{"compound": "rhombohedral LaAlO3", "space_group": "R-3c, No. 167", "system": "substitutional nitrogen on the oxygen site complexed with hydrogen in an interstitial position (N_{O}–H_{i})", "method": "HSE06", "remark": "the host may rearrange around N_O–H_i(+2)", "metastable ε(+3/+2) − E_v [eV]": 0.85, "metastable E_c − ε(+3/+2) [eV]": 4.62, "metastable ε(+2/+1) − E_v [eV]": 1.13, "metastable E_c − ε(+2/+1) [eV]": 4.33}
{"compound": "low quartz (SiO2)", "system": "substitutional fluorine on the oxygen site complexed with substitutional nitrogen on the oxygen site (F_{O}–N_{O})", "method": "HSE06", "remark": "F_O–N_O(-1) is lower with its parts further apart", "metastable ε(-1/-2) − E_v [eV]": 5.40, "metastable E_c − ε(-1/-2) [eV]": 2.40}
{"compound": "monoclinic ZrO2", "system": "substitutional calcium on the zirconium site complexed with substitutional nitrogen on the oxygen site (Ca_{Zr}–N_{O})", "method": "HSE06", "remark": "Ca_Zr–N_O(-1) is lower with its parts further apart", "metastable ε(-1/-2) − E_v [eV]": 2.53, "metastable E_c − ε(-1/-2) [eV]": 2.76}
{"compound": "θ-Al2O3", "space_group": "C2/m", "system": "Hf on Al's site next to a vacancy of O", "method": "r2SCAN", "remark": "Hf_Al–v_O(+2) is lower with its parts further apart", "metastable ε(+2/+1) − E_v [eV]": 1.54}
{"compound": "beta-Ga2O3", "system": "substitutional germanium on the gallium site complexed with an oxygen-site vacancy (Ge_{Ga}–V_{O})", "method": "r2SCAN", "metastable ε(+2/+1) − E_v [eV]": 0.67}